Calculated properties

With DFT (PBE), we obtain for lanthanum lutetium oxide (LaLuO<sub>3</sub>) (P3m1) (uniaxial strain ε = +0.8% along [0001]) a static permittivity of 23.9. As measured, unstrained LaLuO3 (perovskite, Pnma) has a static permittivity of 22 (single crystal).